Simulation summary

formula & space group & case & theory & theoretical forbidden gap width at the crystal surface [eV] \\
\hline
TlAlI4 & P21/c & (001) surface, ending in I over I and TlAl & r2SCAN+rVV10 & 3.78 \\